Relaxed structures from a DFT study of N on S's site at the perfect screw dislocation in ZnS (F-43m)

They can include metastable forms and reference structures, such as a clean host or a free molecule. Learned potentials proposed many of the starting structures, and made any amorphous part.

The defect in the dipole's cell (NS287Zn288, charge +1), relaxed in r2SCAN:
576
Lattice="20.1315 -18.6379 1.9058 19.5898 18.6379 -1.9058 0 0 15.2456" pbc="T T T"
Zn 24.979 6.63 -0.654
Zn 27.184 9.738 -0.74
S 24.979 8.962 -0.594
Zn 13.894 9.761 -0.635
S 22.782 5.843 -0.54
Zn 18.358 6.578 -0.528
S 18.354 8.914 -0.521
Zn 20.554 9.696 -0.498
S 20.538 12.031 -0.368
S 13.797 12.107 -0.448
Zn 16.03 12.732 -0.36
Zn 22.738 12.823 -0.416
S 22.693 15.154 -0.187
S 16.05 15.102 -0.118
Zn 18.288 15.898 -0.11
S 1.873 -0.393 0.178
Zn 4.059 0.414 0.222
S 34.994 -0.441 0.345
Zn 37.186 0.364 0.256
S 29.645 -3.461 0.43
Zn 11.924 -2.741 0.396
S 8.472 -0.355 0.41
S 4.024 2.737 0.445
Zn 6.216 3.517 0.616
Zn 32.727 3.456 0.641
Zn 29.564 -5.792 0.732
Zn 30.555 0.321 0.713
S 6.208 5.843 0.661
S 30.531 2.655 0.839
S 32.712 5.786 0.789
Zn 8.418 6.572 0.878
Zn 10.606 9.628 0.931
Zn 28.296 6.611 1.024
Zn 9.792 -5.763 1.132
S 10.658 2.68 1.06
S 12.85 5.791 1.115
S 28.29 8.944 1.138
Zn 10.64 0.352 1.157
S 26.089 5.859 1.24
S 15.035 8.931 1.246
S 7.589 -6.563 1.318
Zn 12.866 3.451 1.261
Zn 26.089 3.533 1.278
Zn 15.043 6.587 1.28
Zn 23.867 9.729 1.329
S 9.81 -3.432 1.365
S 28.334 -0.28 1.412
S 17.284 2.696 1.436
S 23.901 2.746 1.448
S 19.471 5.818 1.384
Zn 21.668 6.607 1.369
S 21.667 8.941 1.4
Zn 17.245 9.672 1.382
Zn 19.479 3.485 1.479
S 17.23 12.01 1.499
S 23.855 12.063 1.469
Zn 19.431 12.795 1.55
Zn 5.294 -2.673 1.645
S 15.132 -0.45 1.561
Zn 17.316 0.363 1.644
S 21.752 -0.383 1.722
Zn 23.93 0.423 1.661
Zn 21.588 15.933 1.747
Zn 31.619 -2.854 1.803
S 19.391 15.129 1.78
Zn 28.206 -2.537 1.85
S 19.67 -3.504 2.051
S 26.191 -3.487 2.147
Zn 15.259 -2.756 2.067
Zn 21.854 -2.7 2.069
S 5.168 -0.366 2.11
S 38.293 -0.42 2.142
Zn 0.771 0.387 2.105
Zn 19.752 -15.153 2.322
S 17.513 -6.631 2.342
S 24.098 -6.587 2.34
Zn 19.701 -5.831 2.279
S 13.088 -3.553 2.307
Zn 33.843 0.322 2.263
Zn 7.342 0.441 2.318
S 17.556 -15.952 2.374
S 19.735 -12.826 2.428
Zn 21.931 -12.034 2.437
S 21.921 -9.703 2.418
Zn 17.518 -8.96 2.444
Zn 26.297 -5.834 2.431
Zn 15.324 -12.075 2.533
Zn 24.117 -8.922 2.48
S 31.685 -0.554 2.517
S 33.832 2.65 2.517
S 7.336 2.76 2.533
S 15.322 -9.747 2.579
Zn 13.104 -5.867 2.552
S 28.527 -9.734 2.667
S 30.63 -6.694 2.664
Zn 31.606 6.587 2.721
Zn 29.417 3.474 2.787
S 9.542 5.81 2.815
Zn 10.901 -8.915 2.868
Zn 9.542 3.474 2.923
S 29.407 5.806 2.897
S 11.732 8.921 2.879
S 10.901 -6.582 2.991
Zn 11.747 6.579 2.996
Zn 27.183 9.739 3.071
Zn 13.908 9.763 3.099
S 13.866 12.138 3.13
S 11.808 -0.517 3.211
S 13.971 2.661 3.199
S 27.215 2.75 3.169
S 16.154 5.806 3.198
Zn 24.977 6.632 3.159
S 24.977 8.964 3.219
Zn 6.47 -5.792 3.256
Zn 32.553 -5.576 3.345
Zn 16.163 3.466 3.318
Zn 22.784 3.517 3.349
S 22.779 5.847 3.273
Zn 18.357 6.58 3.282
S 18.354 8.916 3.29
Zn 20.554 9.701 3.313
Zn 8.593 -2.625 3.423
Zn 13.984 0.318 3.417
Zn 27.224 0.434 3.372
S 20.594 2.723 3.398
S 20.539 12.036 3.442
Zn 16.109 12.765 3.391
Zn 22.74 12.827 3.398
S 6.421 -3.455 3.502
S 18.444 -0.407 3.581
S 25.06 -0.366 3.583
Zn 20.629 0.395 3.603
S 22.696 15.158 3.626
N 31.694 -3.672 3.707
Zn 35.633 -2.543 3.738
S 16.16 15.098 3.733
Zn 18.362 15.915 3.741
Zn 18.553 -2.725 3.933
S 16.375 -3.535 3.992
S 23.003 -3.471 4.001
S 1.881 -0.387 3.987
Zn 4.067 0.421 4.032
S 29.911 -3.699 4.092
Zn 25.195 -2.665 4.072
Zn 37.215 0.401 4.08
S 20.856 -15.926 4.217
S 20.817 -6.596 4.198
Zn 16.405 -5.858 4.243
Zn 23.008 -5.802 4.233
Zn 11.922 -2.74 4.208
S 8.472 -0.354 4.222
S 34.98 -0.42 4.162
Zn 16.438 -15.179 4.293
Zn 23.051 -15.13 4.26
S 23.035 -12.801 4.347
Zn 18.629 -12.056 4.34
S 18.628 -9.726 4.347
Zn 20.822 -8.929 4.318
S 4.03 2.745 4.255
S 16.431 -12.852 4.423
S 25.221 -9.695 4.405
S 14.216 -6.645 4.446
S 27.382 -6.618 4.387
Zn 6.223 3.528 4.427
Zn 25.233 -12.026 4.459
Zn 14.215 -8.971 4.498
Zn 27.426 -8.959 4.548
Zn 30.552 0.343 4.524
Zn 32.729 3.458 4.452
S 6.22 5.857 4.472
Zn 29.582 -5.973 4.587
S 30.533 2.666 4.65
S 32.714 5.787 4.6
S 12.009 -9.719 4.743
Zn 8.43 6.594 4.692
Zn 28.295 6.609 4.832
Zn 10.628 9.685 4.77
Zn 9.791 -5.763 4.943
S 10.659 2.681 4.873
S 12.849 5.793 4.928
S 28.289 8.942 4.948
Zn 10.639 0.353 4.969
S 26.09 5.853 5.048
S 15.022 8.946 5.022
S 7.588 -6.563 5.13
Zn 12.867 3.452 5.073
Zn 26.09 3.527 5.082
Zn 15.041 6.598 5.077
Zn 23.863 9.731 5.142
S 9.809 -3.431 5.177
S 28.416 -0.451 5.228
S 17.281 2.699 5.246
S 19.467 5.822 5.196
Zn 21.664 6.61 5.181
S 21.662 8.944 5.213
Zn 17.235 9.681 5.188
S 23.9 2.745 5.255
Zn 19.476 3.489 5.29
S 17.219 12.017 5.301
S 23.852 12.064 5.283
Zn 32.116 -2.68 5.369
S 15.13 -0.449 5.371
Zn 19.425 12.794 5.362
Zn 5.296 -2.67 5.456
S 21.752 -0.381 5.527
Zn 17.313 0.366 5.453
Zn 23.931 0.423 5.466
S 19.416 15.124 5.621
Zn 21.602 15.937 5.57
S 19.678 -3.499 5.857
S 26.49 -3.458 5.941
Zn 15.257 -2.755 5.877
Zn 21.864 -2.7 5.87
S 5.17 -0.363 5.921
S 38.313 -0.407 5.95
Zn 0.787 0.402 5.916
Zn 28.758 -2.684 6.026
Zn 19.762 -15.142 6.136
Zn 19.705 -5.826 6.09
S 13.086 -3.553 6.118
Zn 7.343 0.444 6.13
S 17.557 -15.933 6.186
S 19.741 -12.816 6.24
S 21.936 -9.689 6.23
S 17.518 -6.628 6.152
S 24.137 -6.564 6.157
Zn 33.858 0.352 6.174
Zn 15.326 -12.072 6.345
Zn 21.938 -12.022 6.25
Zn 17.521 -8.956 6.255
Zn 24.134 -8.902 6.296
Zn 26.334 -5.79 6.275
S 31.708 -0.534 6.301
S 33.841 2.673 6.331
S 7.336 2.762 6.345
S 15.325 -9.745 6.39
Zn 13.102 -5.867 6.362
S 28.554 -9.706 6.483
S 30.772 -6.616 6.543
Zn 31.605 6.587 6.532
Zn 29.406 3.476 6.592
S 9.539 5.811 6.628
Zn 10.9 -8.916 6.678
Zn 9.541 3.474 6.735
S 29.404 5.807 6.707
S 11.737 8.908 6.703
S 10.9 -6.583 6.802
Zn 11.743 6.57 6.812
Zn 27.181 9.737 6.881
Zn 32.976 -5.882 7.02
S 11.807 -0.517 7.022
S 13.969 2.661 7.01
S 27.218 2.715 6.955
S 16.147 5.812 7.003
Zn 24.975 6.629 6.967
S 24.975 8.961 7.029
Zn 13.939 9.661 6.954
S 13.936 11.994 7.035
Zn 6.468 -5.791 7.069
Zn 27.245 0.389 7.124
Zn 16.161 3.47 7.127
S 22.777 5.846 7.083
Zn 18.35 6.585 7.093
S 18.343 8.921 7.098
Zn 20.546 9.702 7.126
Zn 8.591 -2.624 7.236
Zn 13.983 0.318 7.228
S 20.591 2.724 7.208
Zn 22.782 3.515 7.156
Zn 16.131 12.767 7.231
Zn 22.732 12.827 7.212
S 33.047 -3.555 7.296
S 6.419 -3.454 7.316
S 20.531 12.035 7.258
S 18.442 -0.404 7.388
S 25.066 -0.386 7.366
Zn 20.627 0.397 7.407
S 22.698 15.157 7.45
S 16.125 15.094 7.524
Zn 18.302 15.911 7.545
Zn 35.188 -2.722 7.567
Zn 18.553 -2.723 7.736
S 16.375 -3.534 7.799
S 23.036 -3.471 7.779
Zn 25.251 -2.694 7.79
S 1.887 -0.383 7.799
Zn 4.071 0.426 7.844
Zn 37.214 0.38 7.896
S 20.867 -15.914 8.028
S 20.824 -6.592 8.006
Zn 23.015 -5.8 8.039
Zn 11.921 -2.741 8.018
S 8.471 -0.353 8.033
S 35.024 -0.429 7.995
Zn 16.451 -15.168 8.122
Zn 23.061 -15.116 8.071
Zn 20.827 -8.925 8.129
Zn 16.405 -5.857 8.052
S 29.754 -3.454 8.135
S 4.034 2.75 8.067
S 16.436 -12.842 8.236
S 23.049 -12.787 8.157
Zn 18.635 -12.05 8.154
S 18.633 -9.72 8.158
S 25.248 -9.671 8.216
S 27.461 -6.568 8.202
Zn 6.226 3.534 8.239
Zn 25.247 -12.005 8.269
Zn 14.214 -8.97 8.308
S 14.216 -6.645 8.255
Zn 32.733 3.466 8.274
S 6.223 5.863 8.284
Zn 27.453 -8.911 8.362
Zn 29.663 -5.797 8.4
Zn 30.489 0.376 8.423
S 32.713 5.794 8.412
S 30.527 2.688 8.461
Zn 8.431 6.605 8.504
S 12.008 -9.719 8.553
Zn 28.293 6.608 8.641
Zn 10.627 9.708 8.574
S 10.657 2.679 8.684
S 12.849 5.785 8.743
Zn 9.789 -5.764 8.754
Zn 10.639 0.351 8.781
S 26.09 5.842 8.849
S 28.287 8.942 8.757
S 7.585 -6.564 8.942
Zn 12.865 3.446 8.887
Zn 26.094 3.511 8.871
Zn 15.048 6.565 8.908
S 15.04 8.902 8.88
S 9.807 -3.432 8.988
S 19.462 5.824 9.007
Zn 21.662 6.609 8.992
S 21.657 8.942 9.024
Zn 17.241 9.674 9.012
Zn 23.859 9.729 8.952
S 28.34 -0.373 9.074
S 17.278 2.703 9.057
S 23.902 2.732 9.054
Zn 19.474 3.49 9.101
S 17.226 12.008 9.14
S 23.847 12.062 9.096
Zn 31.824 -2.734 9.193
S 15.13 -0.45 9.181
Zn 19.422 12.797 9.183
Zn 5.296 -2.67 9.273
S 21.751 -0.385 9.326
Zn 17.311 0.369 9.262
Zn 23.936 0.406 9.253
S 19.386 15.126 9.43
Zn 21.576 15.932 9.384
Zn 21.872 -2.704 9.646
S 19.681 -3.5 9.655
Zn 15.256 -2.755 9.685
S 5.17 -0.363 9.733
Zn 0.785 0.397 9.73
S 26.311 -3.464 9.79
S 38.318 -0.41 9.768
Zn 19.765 -15.141 9.95
Zn 19.703 -5.827 9.895
S 13.085 -3.553 9.928
Zn 28.474 -2.638 9.856
Zn 33.862 0.335 9.945
Zn 7.343 0.445 9.942
S 17.568 -15.938 10
S 21.938 -9.691 10.041
S 17.515 -6.627 9.961
S 24.133 -6.571 9.964
S 19.745 -12.815 10.051
Zn 21.942 -12.022 10.061
Zn 17.521 -8.956 10.066
Zn 24.135 -8.905 10.105
Zn 26.334 -5.801 10.073
S 31.69 -0.516 10.134
S 33.838 2.666 10.143
Zn 15.327 -12.069 10.159
S 15.325 -9.742 10.201
Zn 13.102 -5.868 10.172
S 7.336 2.763 10.156
S 28.557 -9.695 10.295
Zn 31.606 6.592 10.346
S 30.765 -6.591 10.354
Zn 29.402 3.49 10.415
S 9.539 5.812 10.438
Zn 10.899 -8.917 10.489
Zn 9.541 3.476 10.545
S 29.403 5.818 10.52
S 11.732 8.917 10.509
S 10.899 -6.583 10.612
Zn 11.742 6.579 10.62
Zn 27.182 9.736 10.692
Zn 32.955 -5.873 10.845
S 11.808 -0.519 10.834
S 13.972 2.656 10.823
S 27.202 2.759 10.777
S 16.151 5.805 10.838
Zn 24.978 6.626 10.768
S 24.977 8.958 10.835
Zn 13.932 9.673 10.779
Zn 6.463 -5.794 10.881
Zn 16.164 3.465 10.948
S 22.78 5.84 10.888
Zn 18.353 6.581 10.912
S 18.343 8.918 10.925
Zn 20.545 9.699 10.942
S 13.914 12.006 10.875
Zn 8.591 -2.626 11.049
Zn 13.985 0.314 11.041
Zn 27.195 0.445 10.968
S 20.594 2.719 11.014
Zn 22.787 3.508 10.958
Zn 22.726 12.822 11.027
S 32.944 -3.555 11.124
S 6.42 -3.456 11.13
S 20.524 12.033 11.08
Zn 16.108 12.772 11.052
S 18.441 -0.407 11.195
S 25.031 -0.366 11.189
Zn 20.628 0.391 11.211
Zn 35.115 -2.76 11.337
S 16.063 15.101 11.336
S 22.689 15.153 11.257
Zn 18.253 15.904 11.345
Zn 18.551 -2.727 11.535
S 16.373 -3.536 11.607
S 22.963 -3.48 11.596
Zn 25.141 -2.673 11.627
S 1.884 -0.387 11.614
Zn 4.067 0.421 11.657
Zn 37.19 0.364 11.699
S 20.868 -15.917 11.841
S 20.81 -6.601 11.814
Zn 22.999 -5.809 11.839
Zn 11.923 -2.742 11.831
S 8.471 -0.354 11.844
S 35.002 -0.45 11.791
Zn 16.448 -15.176 11.928
Zn 23.061 -15.119 11.883
Zn 20.822 -8.932 11.937
Zn 16.403 -5.858 11.862
S 29.687 -3.439 11.928
S 4.032 2.745 11.879
S 16.434 -12.848 12.047
S 23.048 -12.79 11.969
Zn 18.632 -12.055 11.964
S 18.628 -9.725 11.969
S 25.244 -9.674 12.028
S 27.446 -6.568 12.011
Zn 25.246 -12.007 12.082
Zn 14.214 -8.969 12.12
S 14.214 -6.644 12.066
Zn 6.223 3.529 12.051
Zn 32.727 3.461 12.079
S 6.221 5.858 12.096
Zn 27.448 -8.908 12.172
Zn 29.642 -5.77 12.204
Zn 30.5 0.358 12.181
S 32.711 5.791 12.223
S 30.522 2.681 12.272
Zn 8.43 6.599 12.314
S 12.007 -9.716 12.364
Zn 10.616 9.717 12.377
S 10.658 2.679 12.494
S 12.852 5.784 12.547
Zn 28.296 6.612 12.459
Zn 9.79 -5.764 12.565
Zn 10.639 0.351 12.591
S 28.289 8.945 12.571
Zn 12.867 3.446 12.696
Zn 26.081 3.543 12.691
S 26.087 5.866 12.665
Zn 15.041 6.591 12.729
S 15.018 8.935 12.721
S 7.588 -6.565 12.751
S 9.81 -3.433 12.8
S 19.471 5.816 12.818
Zn 21.67 6.602 12.801
S 21.666 8.937 12.833
Zn 17.227 9.68 12.828
Zn 23.866 9.724 12.761
S 28.326 -0.347 12.879
S 17.286 2.694 12.872
S 23.896 2.746 12.872
Zn 19.482 3.482 12.912
S 23.855 12.058 12.903
S 15.134 -0.451 12.995
S 17.19 12.017 12.974
Zn 19.399 12.787 13
Zn 31.765 -2.766 13.063
Zn 5.289 -2.674 13.083
S 21.737 -0.383 13.144
Zn 17.319 0.361 13.077
Zn 23.913 0.423 13.076
S 19.372 15.121 13.222
Zn 21.569 15.926 13.188
S 19.649 -3.508 13.47
Zn 15.262 -2.757 13.499
Zn 21.826 -2.702 13.464
S 5.167 -0.368 13.546
Zn 0.772 0.389 13.538
S 26.247 -3.462 13.595
Zn 28.396 -2.621 13.602
S 38.303 -0.416 13.576
Zn 19.695 -5.834 13.706
S 13.089 -3.552 13.741
Zn 33.853 0.33 13.726
S 17.561 -15.95 13.809
Zn 19.756 -15.151 13.758
S 17.508 -6.632 13.773
S 24.104 -6.58 13.769
Zn 7.34 0.44 13.753
S 19.739 -12.823 13.862
Zn 21.935 -12.03 13.871
S 21.928 -9.699 13.851
Zn 17.517 -8.961 13.876
Zn 24.124 -8.915 13.913
Zn 26.295 -5.802 13.862
S 31.676 -0.517 13.932
Zn 15.325 -12.074 13.968
S 15.321 -9.746 14.012
Zn 13.104 -5.867 13.985
S 33.833 2.661 13.95
S 7.334 2.758 13.967
S 28.551 -9.701 14.104
S 30.747 -6.583 14.156
Zn 29.412 3.48 14.229
S 9.539 5.806 14.247
Zn 31.606 6.589 14.157
Zn 10.901 -8.914 14.302
S 29.406 5.812 14.334
S 11.733 8.905 14.301
S 10.901 -6.581 14.425
Zn 9.54 3.47 14.355
Zn 11.745 6.569 14.423
S 11.809 -0.518 14.645
S 13.972 2.659 14.634
S 27.198 2.786 14.589
S 16.156 5.803 14.641
Zn 32.936 -5.86 14.693
Zn 6.469 -5.794 14.69
Zn 27.178 0.482 14.756
S 20.597 2.718 14.832
Zn 16.165 3.463 14.755
Zn 22.787 3.513 14.781
S 6.421 -3.457 14.938
Zn 8.593 -2.626 14.858
Zn 13.986 0.316 14.851
S 18.445 -0.41 15.015
S 25.025 -0.359 15.003
Zn 20.631 0.39 15.037
S 32.872 -3.543 15.059
Zn 35.043 -2.743 15.137
S 16.374 -3.537 15.425
S 22.922 -3.488 15.409
Zn 18.553 -2.728 15.365
Zn 25.078 -2.669 15.425
S 20.799 -6.607 15.627
S 20.86 -15.925 15.652
Zn 16.442 -15.182 15.733
Zn 23.053 -15.128 15.694
Zn 20.815 -8.938 15.749
Zn 16.404 -5.86 15.677
Zn 22.988 -5.818 15.653
S 23.039 -12.799 15.78
Zn 18.628 -12.06 15.774
S 18.622 -9.731 15.78
S 25.227 -9.688 15.838
S 27.392 -6.593 15.8
S 16.431 -12.853 15.857
Zn 25.237 -12.02 15.892
Zn 14.214 -8.971 15.932
S 14.215 -6.646 15.879
Zn 27.431 -8.934 15.978
S 12.008 -9.718 16.177
